{"formula": "Si-terminated (111) surface of fluorite CoSi₂ after random deposition of 8.2 H atoms/nm² and annealing", "case": "147 Å² surface cell, as-cut distance 0.77 Å from the topmost layer to the (Co) layer beneath, average of 2 structures", "xc": "r2SCAN", "mean Co-H bond length between added atoms and the substrate [Å]": 1.59, "mean Si-H bond length between added atoms and the substrate [Å]": 1.66}